Simulation summary

Within transition-state theory on optB88-vdW//r²SCAN+rVV10 (no better than guessing on published processes), the initial uptake of bis(acetylacetonato)dicarbonylruthenium after the inhibitor (dimethylamino)trimethylsilane (100 Pa; a full layer wherever it stays) on bare Ru(0001) surface versus a methylated amorphous SiO₂ surface used to model SiOCH, with 2.8 Si-CH₃ and 1.4 OH per nm² (precursor pressure of 10 Pa) (remark: r2SCAN+rVV10 missed its lab check on sticking probabilities; first steps on ideal surfaces, not a film's selectivity; one patch of a glass that a learned potential made; the limits are for a further step that takes 1 s or no time; the slab may have a lower form; this approach missed its lab check on selectivity; uptake on Ru(0001) is rough; uptake on SiOCH is rough) is found to have a lower bound on the uptake rate on Ru(0001) relative to that on SiOCH at 250 °C, as log10 of 9.8, a lower bound on the uptake rate on Ru(0001) relative to that on SiOCH at 350 °C, as log10 of 6.2, an upper bound on log10 of the uptake-rate ratio, Ru(0001) to SiOCH, at 250 °C of 11.5 and an upper bound on log10 of the uptake-rate ratio, Ru(0001) to SiOCH, at 350 °C of 9.7.
a parallel bilayer of MoSi2N4 in AbBcBbA AbBcBbA stacking (stacking sequence read from the bottom up, capital letters denote anions) was studied in r²SCAN+rVV10 (remark: not checked against measurements), where its energy relative to AbBcBbA BcCaCcB stacking equals 63.59 meV per unit cell and its perpendicular distance between facing atomic planes of neighbouring layers equals 3.486 Å.
decomposition of adsorbed IrO(CH₂CHCH₂) to adsorbed IrO and adsorbed CH₂CHCH₂ on the Ir(211) surface was studied in RPBE//rev-vdW-DF2, where its activation barrier relative to the adsorbed reactant equals 0.27 eV.
Within r²SCAN with semicore states, an O atom (bonded to 4 In at 2.10 to 2.32 Å) (the higher in coupling of 2 such) in In₂O₃ in the amorphous phase (undefected host, quenched structure no. 3) (remark: such values missed their lab check; a learned potential made the glass) is found to have a nuclear quadrupole coupling constant C_Q of ¹⁷O of 2.04 MHz.
Within HSE06 on r²SCAN geometries, an In atom (with a share of the trapped electrons; neighbours O at 2.08, 2.11 and 2.13 Å; nearest metal Zn at 2.63 Å; 3.43 Å from the defect) at interstitial H (charge -1; as a hydroxyl; nearest metals Zn at 2.3 Å, Zn at 2.3 Å, Zn at 2.5 Å, In at 2.7 Å and In at 3.1 Å) in amorphous indium gallium zinc oxide with an atomic ratio of In:Ga:Zn = 4:2:3 (remark: such values missed their lab check, which had only other elements; a learned potential made the glass; it may ionize in a larger cell; metals trap two of the electrons, and in HSE06 such forms are almost never as stable as charge +1) is found to have a C_Q(¹¹⁵In) of 179 MHz and a quadrupolar asymmetry parameter ηQ of 0.79.
Within PBE0-D3(BJ), the gas-phase reaction WF3Cl3 → WF2Cl3 + F is found to have a BDE at 298 K of 388.3 kJ/mol and a reaction entropy ΔSr (298 K, 1 bar) of 147 J/(mol K).
Within ωB97X-D3(BJ), gaseous RhCp(SMe2) (name: (cyclopentadienyl)(dimethyl sulfide)rhodium) (remark: a ground state's spin is unsure) is found to have a zero point energy (ZPE) of 4.407 eV.
Within LDA on PBEsol geometries, randomly distributed substitutional S on N sites in hafnium nitride (Fm-3m) (defect-to-lattice-site ratio 12.0:100, corresponding to 24% of the nitrogen positions) is found to have a g(EF), electronic density of states per atom at the Fermi level of 0.34 states/(eV atom).
An In atom (neighbours O at 2.00, 2.01, 2.20, 2.21 and 2.39 Å; nearest metal Zn at 3.08 Å; 3.88 Å from the defect) at an O vacancy (charge +2; the missing O was bonded to 2 Ga and 1 Zn; nearest metals Ga at 1.9 Å, Ga at 2.0 Å, Zn at 2.7 Å, Zn at 2.8 Å and Zn at 3.2 Å) in amorphous InGaZnO4 (cooled at 3 K/ps) was studied in r²SCAN ΔSCF (remark: not checked against measurements; a learned potential made the glass; without the cell's charged background, about 0.2 eV higher per unit of positive charge), where its XPS chemical shift ΔEb of the In 3d level relative to its mean in the defect-free film equals 0.25 eV.
the gas-phase dissociation Mo(Me-amd)2⁺ → Mo(Me-amd)⁺ + Me-amd (Me-amd: N,N'-dimethylacetamidinato) was studied in ωB97M-V//ωB97X-D3(BJ) (remark: not checked against measurements), where its fragmentation energy at 0 K equals 4.56 eV.
Within ωB97M(2)//PBE0-D3(BJ), the gas-phase reaction Y(iPr-amd)3 + H2O → Y(OH)(iPr-amd)2 + HiPr-amd (iPr-amd: N,N'-diisopropylacetamidinato) (remark: not checked against measurements) is found to have a ΔH(298 K) of reaction of 55.0 kJ/mol.
A substitutional boron impurity at the silicon site (BSi) in α-quartz silica (charge +1, spin 1, about C2 symmetry, nucleus: O with 1 B at 1.47 Å and 1 Si at 1.69 Å, with the most spin, mean of 2 alike) was studied in DFT-HSE06 (remark: a lower, rearranged state exists; HSE06, which gave the structure, may spread the hole too far), where its smallest-magnitude principal value of the ¹⁷O hyperfine tensor equals 24.4 MHz, its oxygen-17 hyperfine interaction tensor eigenvalue with the middle absolute value equals 25.4 MHz, its ¹⁷O HFC principal value Aii (greatest in magnitude) equals -113 MHz and its core-polarization contribution to the ¹⁷O isotropic hyperfine coupling constant equals 39.1 MHz.
the gas-phase reaction AsH2(tBu) + HF → AsH(tBu)F + H2 was studied in PBE0-D3(BJ), where its ΔH(298 K) of reaction equals 6.4 kJ/mol and its reaction entropy ΔSr (298 K, 1 bar) equals -18 J/(mol K).
Within rev-vdW-DF2, Pd on Pt's site in free-standing monolayer 1T-PtSe2 (remark: a lower bound, as the guest's own compounds aren't counted; not checked against measurements) is found to have a formation energy in charge state 0, Pt-rich conditions, with Pd in equilibrium with fcc Pd of 0.39 eV and a formation energy in charge state 0, Se-rich conditions, with Pd in equilibrium with fcc Pd of -0.49 eV.
Isopropoxodimethylaluminium adsorbed on a full inhibitor layer of butanethiol (bound by BuSH → C4H9S* + ½ H2; 6.1 per nm²), less one molecule per cell, on bare copper(111) (in-plane cell area 1.48 nm², pressure of the gas 10 Pa) was studied in transition-state theory on optB88-vdW//r²SCAN+rVV10 (remark: not checked against measurements; the inhibitors move aside, over an unknown barrier; with estimated vibrations), where its common logarithm of the fraction of sites occupied by the intact molecule at equilibrium at 250 °C, disregarding reactions equals -5.4.
Within PBEsol + defect scattering theory, off-center O on V's site in VSi2 (P6222) (remark: not checked against measurements; only the initial slope, as a whole at.% may add far less) is found to have an orientationally averaged specific residual resistivity (dilute limit) of 71.6 μΩ cm per at.%.
electron attachment to an isolated Ti(CF₃)Cl₃ molecule with dissociation into neutral TiCl₃ and the CF₃⁻ anion was studied in r²SCAN-D4//ωB97X-D3(BJ) (remark: not checked against measurements), where its thermochemical threshold at 0 K equals 0.61 eV.
A surface N atom (bonded to 3 Al, and to Si of the adsorbate; 0.2 Å above the adsorbate-free surface's top heavy atom) beside the adsorbed product of the step SiMe3(NMe2) → SiMe3* + NMe2* on AlN(10-10) (clean surface) (adsorption density 1.08 nm⁻²) was studied in r²SCAN+rVV10 (remark: the product may have lower forms), where its N-Al bond length (min) equals 1.93 Å, its largest bond length d(N–Al) equals 1.97 Å and its length of the N-Si bond to the adsorbed species equals 1.77 Å.
CH₃NC(CH₃)NC* → CH₂NC(CH₃)NC* + H* on Rh(111) was studied in harmonic transition-state theory on optB88-vdW//rev-vdW-DF2 (remark: the same calculation in rev-vdW-DF2 missed its lab check on barriers), where its log10 of the forward rate constant in s⁻¹ at 200 °C equals 6.7, its log10 of the forward rate constant in s⁻¹ at 300 °C equals 7.7, its log10 of the forward rate constant in s⁻¹ at 400 °C equals 8.4 and its log10 of the reverse rate coefficient in s⁻¹ per surface site at 300 °C, for unit coverages of the reacting species equals 6.5.
Within r²SCAN+rVV10//rev-vdW-DF2, Ru–ring bond cleavage in Ru(cyclo[CCH₂CH₂CHCHCH₂CH₂CH])(CO)₃* on Ru(0001) to give adsorbed Ru(CO)₃ and adsorbed cyclo[CCH₂CH₂CHCHCH₂CH₂CH] (remark: the same calculation in rev-vdW-DF2 missed its lab check; a ligand is bound by another atom than usual; the saddle is mainly another motion than the bond's breaking) is found to have an activation barrier relative to the adsorbed reactant of 0.06 eV.
Within DFT-HSE06, the nitrogen-vacancy pair (NO–VLa) in A-lanthana (charge +1, spin 1/2, on the O site with 4 La at a mean 2.39 Å, about C1 symmetry, nucleus: La with 7 O at 2.36 to 2.67 Å, 3.93 Å from the atom with the most spin) (remark: the isotropic part lacks core polarization) is found to have a smallest-magnitude principal value of the HFC tensor A(¹³⁹La) of 5.24 MHz, an intermediate-magnitude principal value of the ¹³⁹La hyperfine tensor of 5.52 MHz and an eigenvalue of the ¹³⁹La hyperfine interaction tensor with the largest absolute value of 10.3 MHz.
Within DFT-r2SCAN, a Si dangling bond with back-bonds to two Si and one Ge near the interface between the HfO₂/SiO₂ bilayer and Si₀.₅Ge₀.₅(001) pseudomorphic to Si (0.6 Å into the Si₀.₅Ge₀.₅ from interface 1, its upper (001) face against SiO₂) (remark: one site in one model; shallow levels aren't counted) is found to have an equilibrium trap charge state with the Fermi level at Ev of Si₀.₅Ge₀.₅ of 0.00 e and an equilibrium charge state with EF at the conduction band edge of Si₀.₅Ge₀.₅ of -1 e.
Within HSE06 ΔSCF on r²SCAN+rVV10 geometries, a C atom (bonded to 2 H, N and C; one of 2 alike) of intact adsorbed HNEt2 on amorphous Al₂O₃ surface at a coverage of 7.2 OH per nm² (adsorption density 0.90 nm⁻²) (remark: not checked against measurements; one small patch, and a learned potential made the glass; the surface is metastable, as it has a lower form) is found to have a core-level C 1s binding-energy shift (relative to C bonded to 2 H, N and C in gaseous HNEt2) of 0.31 eV.
Within r²SCAN on r²SCAN+rVV10 geometries, MoSe₂ (2H polytype, P63/mmc) containing 5.0×10²⁰ P atoms per cm³ on 1.56% of its Se lattice sites (periodically doped layered bulk, dopants neutral, r2SCAN+rVV10 cell kept as before doping) (remark: the same calculation in HSE06 missed its lab check) is found to have a spin-orbit-induced change in the Drude effective mass of the dopant-free host with the same number of holes in rigid bands of 0.0 %.